First-principles data

When La4PTe3 (space group Pm-3m) is calculated with LDA (remark: doubtful), the LaTe–LaP mixing energy (Fm-3m endmembers as reference) is 41.42 meV atom⁻¹.